Calculated properties

According to HSE06 hybrid DFT, an N vacancy with added OH near the interface of Si3N4 on Si(001) (0.1 Å into the Si from interface 1) (remark: one site in one model; the passivant doesn't stay bonded at the defect; this method missed its lab check) has an isotropic Si-29 hyperfine coupling of the atom with the most spin (charge state +1) of -238.4 MHz.
According to HSE06 hybrid DFT, a carbon vacancy close to the interface between a SiO2 overlayer and 4H-SiC(1-100) (site coordinated to 4 Si in the 4H-SiC layer, at a distance of 3.7 Å from interface 1) (remark: one site in one model; this method missed its lab check) has an isotropic Si-29 hyperfine coupling of the atom with the most spin (charge state -1) of -313.1 MHz.